When NbCu2 (space group P6/mmm) is calculated with r2SCAN meta-GGA, the volume-normalized absorption cross section of a small nanosphere in water (400–700 nm) is 12 μm²/μm³ and the volume-normalized absorption cross section of a small nanosphere in water (700–1350 nm) is 2.8 μm²/μm³.
We ran r2SCAN meta-GGA on K3Tl(SO4)2 (space group P-3m1) and found that its average Bader volume per K atom is 20.5 Å3, its average Bader volume per Tl atom is 30.2 Å3, its average Bader volume per S atom is 3.6 Å3 and its average Bader volume per O atom is 17.4 Å3.
When triclinic Nb2Rb4Si8O23 (space group P-1, triclinic) is calculated with r2SCAN meta-GGA, the elastic modulus c11 is 129 GPa, the elastic modulus c12 is 15.9 GPa, the elastic modulus c13 is 48.7 GPa, the elastic modulus c22 is 80.4 GPa, the elastic modulus c23 is -9.6 GPa and the elastic modulus c33 is 133 GPa.
We ran r2SCAN+rVV10 on monoclinic CsAsSe3 (space group P21, monoclinic) and found that its electron effective mass at 20° from the normal to the bc plane is 0.47 m₀, its electron effective mass along b is 0.62 m₀ and its electron effective mass at 20° from the c axis is 1.3 m₀.
When Sr6P3F (space group Cmc21) is calculated with r2SCAN+rVV10, the N(E_F) is 0.33 per eV per atom.
When Ti5CuIn4 (space group P4/mmm) is calculated with r2SCAN meta-GGA, the atomic volume is 18 Å^3/atom.
We ran r2SCAN meta-GGA on orthorhombic Ga4Cu4Ti3 (space group Immm, orthorhombic) and found that its bulk modulus is 134 GPa.
We ran r2SCAN meta-GGA on LuRhO3 (space group Pnma) and found that its shear elastic modulus is 76.8 GPa, its Young's modulus is 206 GPa, its Poisson ratio (ν) is 0.34, its D_calc is 9.79 g/cm³, its modulus of hydrostatic compression is 204 GPa and its elastic anisotropy index Aᵁ is 0.99.
We ran r2SCAN+U on Co3Nb(PO4)4 (space group Pm) and found that its E_f is -2.2 eV per atom.
We ran HSE06 hybrid DFT on trigonal SnAl2Ga3La3O14 (space group P321, trigonal) and found that its computed minimum vertical gap between the valence and conduction bands is 5.65 eV, its computed band gap with SOC is 5.51 eV and its computed lowest direct bandgap including spin-orbit interaction is 5.65 eV.
When tetragonal Sn3PdBa (space group I4mm, tetragonal) is calculated with r2SCAN meta-GGA, the imaginary part of the interband dielectric function at 3 eV is 14 and the imaginary part of the interband dielectric function at 5 eV is 6.0.
We ran r2SCAN+SOC on Tl2(SH)Cl (space group P21/m) and found that its spin-orbit-induced spin splitting in the valence band is 0.00 meV, its linear-in-k valence-band spin-splitting parameter is 0.00 eV Å, its CB spin splitting is 0.00 meV and its spin-splitting strength α in the conduction band is 0.00 eV Å.